Compound, Symmetry, Case, Functional, Remark, Result, experimental value
FePd8, I4/mmm, "neutral O interstitial, 27-atom cell", PBEsol, -, density of states within about 0.4 eV of the Fermi energy 1.098 states/eV per atom; spin polarization near the Fermi level -13.95 %; maximum local spin moment 3.363 Bohr magnetons, -
Cs₂NaO₄V, P2₁/m, "(010) facet, d_slab = 6.1 Å", r²SCAN, -, calculated E_g^dir 4.253 eV, -
C₅Ta₄W, C2/m, -, vdW-DF-cx, doubtful: it includes the strain energy of another functional's geometry, E_form -0.57 eV per atom, -
chalcopyrite AgInS2, I-42d, "Si substituting for Ag, 1 in 10", PBEsol, -, calculated widest band gap in the vicinity of the Fermi level 0.544 eV; calculated electronic gap between occupied and empty levels 0.000 eV, "undoped AgInS2 (chalcopyrite, I-42d): band gap = 1.9 eV"
AgIn₃, P-6m2, -, r²SCAN+D3(BJ), -, E_form 0.05 eV per atom, -
CaIn₇Pd₂, I4/mmm, "neutral indium on the palladium site (InPd), supercell size: 30 atoms", r²SCAN+SOC, -, density of states within about 0.4 eV of the Fermi energy 0.327 states/eV per atom, -
Cu₂Ga₃Zr₂, P2₁/m, "neutral hydrogen in an interstitial position (Hᵢ), supercell size: 28 atoms", r²SCAN, "doubtful: the average over energy may be far from the value at the Fermi level itself, and can even change the other way", density of states within about 0.4 eV of the Fermi energy 0.292 states/eV per atom, -
Fe3CoP4, Pm, "neutral P vacancy (site 4 of 4), 32-atom cell", PBEsol, -, density of states within about 0.4 eV of the Fermi energy 0.667 states/eV per atom; spin polarization near the Fermi level -29.73 %; total magnetic moment per cell 5.785 Bohr magnetons; maximum local spin moment 1.063 Bohr magnetons, -